Simulation summary

gas-phase dissociative electron attachment e⁻ + SiMe(SiH3) → Si(SiH3)⁻ + CH3 by ωB97M-V//ωB97X-D3(BJ) (remark: not checked against measurements) -> thermodynamic threshold energy at 0 K 1.47 eV
gas-phase ion-pair formation e⁻ + WCl5(PMe3) → WCl4(PMe3)⁺ + Cl⁻ + e⁻ by PBE0-D3(BJ)//ωB97X-D3(BJ) (remark: not checked against measurements) -> thermodynamic threshold energy at 0 K 6.47 eV
dissociation of an isolated FSO3H molecule into OSFO2 and H⁻ upon capture of a free electron, parent molecule: fluorosulfonic acid by r²SCAN-D4//ωB97X-D3(BJ) (remark: not checked against measurements) -> thermodynamic threshold energy at 0 K 3.58 eV
gas-phase dissociative ionization e⁻ + TaCl3(OEt) → TaCl2(OEt) + Cl⁺ + 2 e⁻ by B2GP-PLYP-D3(BJ)//ωB97X-D3(BJ) (remark: not checked against measurements) -> thermodynamic threshold energy at 0 K 17.21 eV
gas-phase ion-pair formation e⁻ + GaEtCl2 → GaCl2⁻ + C2H5⁺ + e⁻ by PBE0-D3(BJ)//ωB97X-D3(BJ) (remark: not checked against measurements) -> thermodynamic threshold energy at 0 K 8.10 eV
the gas-phase ion-pair formation e⁻ + TaCl3(NMe2) → TaCl3⁺ + NMe2⁻ + e⁻ by r²SCAN-D4//ωB97X-D3(BJ) (remark: not checked against measurements) -> thermodynamic threshold energy at 0 K 10.76 eV
dissociation of an isolated AlH3 molecule into AlH2 and H⁻ upon capture of a free electron by ωB97M-V//ωB97X-D3(BJ) (remark: not checked against measurements) -> thermodynamic threshold energy at 0 K 2.88 eV
gas-phase ion-pair formation e⁻ + Ta(NtBu)(NEt2)3 → Ta(NtBu)(NEt2)2⁻ + NEt2⁺ (rearranged) + e⁻ by B2GP-PLYP-D3(BJ)//ωB97X-D3(BJ) (remark: not checked against measurements) -> thermodynamic threshold energy at 0 K 8.72 eV
the gas-phase dissociative electron attachment e⁻ + GaH2(OH) → GaH(OH) + H⁻ by r²SCAN-D4//ωB97X-D3(BJ) (remark: not checked against measurements) -> thermodynamic threshold energy at 0 K 2.54 eV
gas-phase dissociative electron attachment e⁻ + Zr(vinyl)Cl3 → ZrCl3 + C2H3⁻ by r²SCAN-D4//ωB97X-D3(BJ) (remark: not checked against measurements) -> thermodynamic threshold energy at 0 K 2.76 eV
gas-phase ion-pair formation e⁻ + TaCl5(NMe3) → TaCl5⁻ + NMe3⁺ + e⁻ by ωB97M-V//ωB97X-D3(BJ) (remark: not checked against measurements) -> thermodynamic threshold energy at 0 K 6.10 eV
dissociation of an isolated CoCl2Br molecule into CoClBr and Cl⁻ upon capture of a free electron by PBE0-D3(BJ)//ωB97X-D3(BJ) (remark: not checked against measurements) -> thermodynamic threshold energy at 0 K -1.55 eV
gas-phase electron-impact dissociative ionization IrF2(OH) + e⁻ → F⁺ + IrF(OH) + 2e⁻ by B2GP-PLYP-D3(BJ)//ωB97X-D3(BJ) (remark: not checked against measurements) -> thermodynamic threshold energy at 0 K 20.76 eV
F atom elimination from InF2 upon gas-phase electron capture to leave the InF⁻ anion by r²SCAN-D4//ωB97X-D3(BJ) (remark: not checked against measurements) -> thermodynamic threshold energy at 0 K 2.42 eV
the gas-phase dissociative ionization e⁻ + Ti(iPr)Cl3 → Ti(iPr)Cl2⁺ + Cl + 2 e⁻ by r²SCAN-D4//ωB97X-D3(BJ) (remark: not checked against measurements) -> thermodynamic threshold energy at 0 K 11.72 eV
gas-phase dissociative attachment (e + Zr(SH)4 → SH⁻ + Zr(SH)3) by CCSD(T)//ωB97X-D3(BJ) (remark: not checked against measurements) -> thermodynamic threshold energy at 0 K 1.58 eV
the gas-phase dissociative electron attachment e⁻ + V(NEtMe)4 → V(NEtMe)3 + NEtMe⁻ by PBE0-D3(BJ)//ωB97X-D3(BJ) (remark: not checked against measurements) -> thermodynamic threshold energy at 0 K 2.29 eV
the gas-phase dissociative electron attachment e⁻ + BiCl3 → BiCl2 + Cl⁻ by B2GP-PLYP-D3(BJ)//ωB97X-D3(BJ) (remark: not checked against measurements) -> thermodynamic threshold energy at 0 K -0.46 eV
gas-phase dissociative ionization e⁻ + Zr(OtBu)2 → Zr(OtBu)⁺ + OtBu + 2 e⁻ by PBE0-D3(BJ)//ωB97X-D3(BJ) (remark: not checked against measurements) -> thermodynamic threshold energy at 0 K 10.61 eV
gas-phase dissociative electron attachment e⁻ + IrCp(CO) → IrCp⁻ + CO by PBE0-D3(BJ)//ωB97X-D3(BJ) (remark: not checked against measurements; a ground state's spin is unsure) -> thermodynamic threshold energy at 0 K 2.01 eV
gas-phase dissociative electron attachment e⁻ + Ir(MeCp)(chd) → Ir(chd) + MeCp⁻, chd: 1,3-cyclohexadiene by B2GP-PLYP-D3(BJ)//ωB97X-D3(BJ) (remark: not checked against measurements) -> thermodynamic threshold energy at 0 K 4.07 eV
dissociation of an isolated SbO(OH) molecule into Sb(OH) and O⁻ upon capture of a free electron by ωB97M-V//ωB97X-D3(BJ) (remark: not checked against measurements) -> thermodynamic threshold energy at 0 K 3.24 eV
the gas-phase dissociative electron attachment e⁻ + MoH2Cl → MoH2⁻ + Cl by CCSD(T)//ωB97X-D3(BJ) (remark: not checked against measurements) -> thermodynamic threshold energy at 0 K 2.84 eV
gas-phase electron-impact dissociative ionization AgCl(N2) + e⁻ → Cl⁺ + Ag(N2) + 2e⁻ by PBE0-D3(BJ)//ωB97X-D3(BJ) (remark: not checked against measurements; a ligand is only loosely held, with no true bond) -> thermodynamic threshold energy at 0 K 16.60 eV
gas-phase dissociative electron attachment e⁻ + ZnMe(NHtBu) → ZnMe⁻ + NHtBu by B2GP-PLYP-D3(BJ)//ωB97X-D3(BJ) (remark: not checked against measurements) -> thermodynamic threshold energy at 0 K 2.62 eV
dissociative electron attachment to gas-phase MnH(CO)3 producing MnH(CO)2⁻ and CO by r²SCAN-D4//ωB97X-D3(BJ) (remark: not checked against measurements; a ground state's spin is unsure) -> thermodynamic threshold energy at 0 K -0.12 eV
gas-phase dissociative electron attachment e⁻ + AlCl2(NMe2) → AlCl(NMe2)⁻ + Cl by r²SCAN-D4//ωB97X-D3(BJ) (remark: not checked against measurements) -> thermodynamic threshold energy at 0 K 3.45 eV
gas-phase ion-pair formation e⁻ + Ir(EtCp)(CO) → Ir(CO)⁺ + EtCp⁻ + e⁻ by r²SCAN-D4//ωB97X-D3(BJ) (remark: not checked against measurements; a ground state's spin is unsure) -> thermodynamic threshold energy at 0 K 10.40 eV
gas-phase electron-impact dissociative ionization e + SiH(NSi2H6) → SiH⁺ + NSi2H6 + 2e by ωB97M-V//ωB97X-D3(BJ) (remark: not checked against measurements) -> thermodynamic threshold energy at 0 K 12.41 eV
the gas-phase dissociative ionization e⁻ + RuH2(PF3)4 → RuH(PF3)4 + H⁺ + 2 e⁻ by r²SCAN-D4//ωB97X-D3(BJ) (remark: not checked against measurements) -> thermodynamic threshold energy at 0 K 16.72 eV
gas-phase electron-impact dissociative ionization MoI2 + e⁻ → I⁺ + MoI + 2e⁻ by CCSD(T)//ωB97X-D3(BJ) (remark: not checked against measurements; includes a large, rough spin-orbit shift) -> thermodynamic threshold energy at 0 K 12.79 eV
the gas-phase dissociative electron attachment e⁻ + [AlF3]2 → AlF3⁻ + AlF3 by PBE0-D3(BJ)//ωB97X-D3(BJ) (remark: not checked against measurements) -> thermodynamic threshold energy at 0 K 1.00 eV